wet-chemical oxidation of the germanium–silicon bond in Ge(GeH3)(SiH3)(OH)–SiH3 (SiGe cluster model) by aqueous peracetic acid, microsolvated by 3 additional H2O, c(etchant) = 1 mol/L, oxidation in multiple steps
functional: LC-ωPBE-D3(BJ)/SMD//B3LYP-D4
remark: this method missed its lab check; ωB97M-V's barriers for Ge and SiGe are far above those from measured etch rates
largest free energy barrier at 25 °C measured from the reactants or any preceding minimum: 89.3 kJ/mol
log10 of the Eyring rate constant per bond (s⁻¹) at 25 °C and 1 M etchant: -2.8

clean (110)-oriented RuAl surface, Si atom (in C5H16NSi2; bonded to N and 3 C) of reacted SiMe3(NHSiMe3) (split into C5H16NSi2 (on Ru) and CH3 (on Ru)), areal coverage of 1.00 per square nanometer
functional: r2SCAN+rVV10
remark: other products may be lower
Si-N bond distance: 1.78 angstrom
Si-C bond distance: 1.87 angstrom
height h above the top non-H atom of the adsorbate-free slab: 3.5 angstrom

intermediate in the aqueous cleavage of the Si-Si bond of Si(SiH3)(SnH3)(OH)-SiH3 (a cluster model of SiGeSn) by HF, 3 further explicit waters, etchant at 1 mol/L, associative path; at this point: adduct
functional: B3LYP-D4/C-PCM
d(Si–Si) for the bond to the leaving group: 2.340 angstrom
silicon–fluorine distance in the new bond: 1.720 angstrom
entering group–reaction centre–leaving group bond angle: 100 °

single Mo adatom at an Cu-substituted close-packed step of Mo(110), with every second edge atom replaced by Cu
functional: transition-state theory on PBEsol with r2SCAN+rVV10's prefactor
remark: the same calculation in r2SCAN+rVV10 missed its lab check on barriers; the adatom is metastable, as it's lower once it enters or rearranges the surface; the added element's arrangement is assumed
jump rate per path parallel to the step at its foot, 25 °C: 2.7 s⁻¹
jump rate per path parallel to the step at its foot, 100 °C: 700 s⁻¹
jump rate per path parallel to the step at its foot, 250 °C: 390000 s⁻¹
jump rate per path parallel to the step at its foot, 400 °C: 1.3e+07 s⁻¹